Calculated properties

bilayer of BiTeCl (Te-Bi-Cl from the bottom) sliding from AbC AbC to AbC BcA stacking, sites lettered from the bottom, anions in capitals by optB86b-vdW (remark: not checked against measurements) => lattice constant (fixed at the lone layer's) 4.236 Å, change in the electrostatic potential step (vacuum above minus below) 50.5 mV, switchable 2D polarization (half the magnitude of the change in the vertical dipole per area) 0.223 pC/m
a 6-layer stack of WSe2 in AbA BcB CaC BcB AbA BcB stacking, sites lettered from the bottom, anions in capitals by optB86b-vdW (remark: not checked against measurements) => lattice constant (fixed at the lone layer's) 3.297 Å, electrostatic potential step (vacuum above minus below) -50.6 mV, out-of-plane 2D polarization (positive upward) -0.448 pC/m
bilayer of MoSiGeN4 (N-Ge-N-Mo-N-Si-N from the bottom) on WSi2N4 sliding from AbBcBbA BaAcAaB to AbBcBbA CbBaBbC stacking, sites lettered from the bottom, anions in capitals, strained to a common lattice by r²SCAN+rVV10 (remark: not checked against measurements) => lattice constant 2.917 Å, biaxial strain of the WSi2N4 layer 0.76 %, biaxial strain of the MoSiGeN4 (N-Ge-N-Mo-N-Si-N from the bottom) layer -0.85 %, magnitude of the electrostatic potential step across a lone MoSiGeN4 layer on this lattice 0.576 V, change in the electrostatic potential step (vacuum above minus below) -81.2 mV, switchable 2D polarization (half the magnitude of the change in the vertical dipole per area) 0.360 pC/m
a bilayer of BiTeI (Te-Bi-I from the bottom) sliding from AbC AcB to AbC BaC stacking, sites lettered from the bottom, anions in capitals by optB86b-vdW (remark: not checked against measurements) => lattice constant (fixed at the lone layer's) 4.341 Å, change in the electrostatic potential step (vacuum above minus below) -43.5 mV, switchable 2D polarization (half the magnitude of the change in the vertical dipole per area) 0.193 pC/m
two parallel MoGe$_2$N$_4$ layers sliding from AbBcBbA BcCaCcB to AbBcBbA CaAbAaC registry, sites lettered from the bottom, anions in capitals by optB86b-vdW (remark: not checked against measurements) => lattice constant (fixed at the lone layer's) 3.007 Å, change in the electrostatic potential step (vacuum above minus below) -225.1 mV, switchable 2D polarization (half the magnitude of the change in the vertical dipole per area) 0.997 pC/m, peak interlayer shear stress 549 MPa, 2D elastic constant C11 of one layer 446.3 N/m, 2D elastic constant C12 of one layer 141.1 N/m
bilayer of GaSe-type GaInS2 (S-Ga-In-S from the bottom) on GaSe-type GaInS2 (S-In-Ga-S from the bottom) sliding from AbbA BccB to AbbA CaaC stacking, sites lettered from the bottom, anions in capitals by DFT (LDA) (remark: not checked against measurements) => lattice constant (fixed at the lone layer's) 3.660 Å, change in the electrostatic potential step (vacuum above minus below) 27.1 mV, switchable 2D polarization (half the magnitude of the change in the vertical dipole per area) 0.120 pC/m, sliding barrier 18.12 meV per unit cell, sliding barrier per area 1.561 meV/Å², peak interlayer shear stress 380 MPa
6-layer MoS$_2$ film with stacking AbA BcB CaC BcB CaC BcB, lettered from the bottom, sites lettered from the bottom, anions in capitals by r²SCAN+rVV10 => lattice constant (fixed at the lone layer's) 3.171 Å, electrostatic potential step (vacuum above minus below) -55.7 mV, out-of-plane 2D polarization (positive upward) -0.493 pC/m
bilayer of GaSe-type GaInTe2 (Te-Ga-In-Te from the bottom) sliding from AbbA BaaB to AbbA CbbC stacking, sites lettered from the bottom, anions in capitals by DFT (LDA) (remark: not checked against measurements) => lattice constant (fixed at the lone layer's) 4.118 Å, change in the electrostatic potential step (vacuum above minus below) -28.2 mV, switchable 2D polarization (half the magnitude of the change in the vertical dipole per area) 0.125 pC/m, sliding barrier (out of AbbA CbbC stacking) 28.48 meV per unit cell, sliding barrier per area (out of AbbA CbbC stacking) 1.939 meV/Å², sliding barrier (out of AbbA BaaB stacking) 22.30 meV per unit cell